Computed values

Within r2SCAN, the NbHf<sub>4</sub>N<sub>5</sub>(10-10) surface (P-6m2, #187) is found to have a surface energy of 2.07 J/m2.
Within r2SCAN, zinc gallium selenide (ZnGa<sub>2</sub>Se<sub>4</sub>) (P-42m, #111) is found to have a net moment of 0.00 μB/atom.